According to SevenNet-0 (machine-learned potential), YLuO3 in P3m1, No. 156 has a bulk modulus of 152 GPa.